Simulation summary

When Ag2NiInF7 (space group Imma, orthorhombic) is calculated with r2SCAN+U, the formation energy per atom is -2.1 eV atom⁻¹.
We ran r2SCAN+rVV10 on Na2UTe3 (space group C2/m, monoclinic) and found that its formation energy per atom is -1.1 eV atom⁻¹.
When Ca2NiPt4Ge3 (space group P-4m2) is calculated with DFT-r2SCAN, the formation energy per atom is -0.8 eV atom⁻¹.
We ran DFT-r2SCAN on CaMg2Ir (space group Pnma) and found that its formation energy per atom is -0.4 eV atom⁻¹.